N12 predicts that MgSe in R3m, no. 160 has an electron band mass of 0.20 mₑ.